DFT results

crystal	symmetry	case	theory	remark	result	measured
rhombohedral Cu3FeSi4	R3, rhombohedral	at p = 5 GPa	PET-MAD-S 1.6 (machine-learned potential)	-	cell volume per atom 11.7 Å^3/atom	-
orthorhombic ZrVFe	Amm2, orthorhombic	-	DFT (PBE)	-	enthalpy of formation -0.20 eV per atom	-
SnSiS4	P3m1	-	PBE+D3(BJ)	-	cell volume per atom 20.1 Å^3/atom	-
rhombohedral ordered Ge0.25Si0.75	R3m, rhombohedral	at p = 3 GPa	B3PW91	-	calculated direct gap Eg,dir 2.377 eV	-
monoclinic AgCu5I6	Pm, monoclinic	uniaxially strained by -0.75% along [010]	DFT (PBE)	-	electron band mass 0.15 m_0	-
tetragonal Zr3Ga2	P4/mbm, tetragonal	biaxial ε∥ = +0.75%, (001) plane	DFT (PBEsol)	-	cell parameter a 7.321 Å; cell parameter along the c axis 3.626 Å; crystallographic density Dx 7.060 g/cc; mean nearest-neighbour (NN) spacing 2.698 Å; smallest first-neighbour distance of zirconium 2.756 Å; longest Zr bond length in the first coordination shell 3.249 Å	unstrained Zr3Ga2 (U3Si2 type, P4/mbm): a = 7.349, c = 3.692 Å
hexagonal Sc2H3P3O9	P6_3/m, hexagonal	-	DFT (PBE)	-	electron band mass 1.96 m_0	-
Co2PF	R-3m	-	DFT-LDA	doubtful: it includes the strain energy of another functional's geometry	enthalpy of formation -0.69 eV per atom	-